Computed values

Compound, System, Method, Remark, Result
amorphous InGaO_x (In/Ga = 1/2), "O atom (bonded to 1 In and 2 Ga at 1.83 to 2.09 Å) (the higher in coupling of 2 such), defect-free, quenched sample 5", HSE06 on r2SCAN geometries, such values missed their lab check; a learned potential made the glass, quadrupole coupling C_Q of ¹⁷O 5.57 MHz
"initially bare cubic TaN(100), after adsorbing 5.2 O per nm²", "removal of one surface atom as TaO2(g), 0.77 nm² cell", r2SCAN+rVV10, "not checked against measurements; a rebuilt layer, which a real surface needn't reach; an upper bound; r2SCAN+rVV10's magnetism here may be an artefact; the starting surface has a lower form", "removal energy (at the easiest site found, with any ligands taken from the surface) 9.54 eV"